First-principles data

r²SCAN+U+rVV10 predicts that KLiMn<sub>2</sub>O<sub>4</sub> (space group #11) has a calculated density of 4.12 g/cc and a decomposition energy ΔE<sub>d</sub> (compound minus competing phases) of 20 meV atom⁻¹. r²SCAN+U fit to orders gives nickel orthotitanate (Ni<sub>2</sub>TiO<sub>4</sub>) (space group #227) (transition: Curie) a paramagnetic Curie temperature θ<sub>p</sub> by total-energy mapping of magnetic orders of 14 K. r2SCAN predicts that NiRh2O4 (space group Imma) has a calculated density of 7.16 g/cc, a decomposition energy ΔE<sub>d</sub> (compound minus competing phases) of 41 meV atom⁻¹ and an atomization energy per atom of 4.77 eV per atom. r²SCAN+rVV10 predicts that Cs<sub>3</sub>AsCl<sub>6</sub> (space group #225) has a magnetic moment per atom of 0.00 μB per atom. PBE predicts that indium triphosphide (InP<sub>3</sub>) (space group #166) has a formation energy of -0.09 eV per atom. r²SCAN+rVV10 gives SeO2 (space group P42/mbc) a calculated density of 4.24 g/cc, a decomposition energy ΔE<sub>d</sub> (compound minus competing phases) of -197 meV atom⁻¹ and an atomization energy per atom of 3.55 eV per atom. In the lab, it shows a density of 4.161 g/cm³ (selenolite, tetragonal, 299 K, X-ray diffraction). r2SCAN gives LiLaTl (space group #189) a calculated density of 7.01 g/cc, a decomposition energy ΔE<sub>d</sub> (compound minus competing phases) of 2 meV atom⁻¹, an atomization energy per atom of 2.94 eV per atom and a density of states at the Fermi level of 0.92 per eV per atom. HSEsol predicts that Cs2AgGaBr6 (space group P4/mmm) has a formation energy of -1.25 eV per atom. r2SCAN predicts that CdAuF<sub>7</sub> (space group #2) has a reaction energy for F<sub>2</sub> evolution of 1.29 eV per molecule and a mass loss as F<sub>2</sub> in the first decomposition step of 8.6 %. r²SCAN+U+rVV10 gives pyrochlore Hg<sub>2</sub>Ni<sub>2</sub>OF<sub>6</sub> a formation energy of -1.84 eV per atom. r²SCAN+rVV10 gives magnesium polonide (MgPo) (space group #216) a magnetic moment per atom of 0.00 μB per atom. r²SCAN+rVV10 predicts that Y<sub>2</sub>CI<sub>2</sub> (space group #164) has a calculated density of 5.46 g/cc, a decomposition energy ΔE<sub>d</sub> (compound minus competing phases) of -7 meV atom⁻¹ and an atomization energy per atom of 5.07 eV per atom. HSE06 predicts that HgBrF (space group #129) has a theoretical E<sub>g</sub>^dir of 2.00 eV. the learned potential PET-MAD, at its own relaxed structure and not DFT's predicts that BaHgPtC3N3 (space group C2/m) has a MLIP-relaxed volume of 24.92 Å^3/atom, an E<sub>f</sub> (MLIP energies, MLIP-relaxed geometries) of -0.212 eV per atom and a MLIP energy above competing phases (MLIP-relaxed structures) of 240 meV atom⁻¹. r2SCAN gives Ni2O3(ClO4) (space group P-3) (remark: the magnetic order is undecided) a magnetic moment per atom of 0.10 μB per atom. PBE gives Cu6Fe2SnS8 (space group P-4m2) a theoretical E<sub>g</sub>^dir of 0.47 eV.